{"formula": "Ta6PtSn", "sg": "Pm-3", "xc": "DFT (LDA)", "remark": "doubtful: the average over energy may be far from the value at the Fermi level itself, and can even change the other way", "density of states N(E) averaged over approximately EF ± 0.2 eV [states/eV per atom]": 1.328}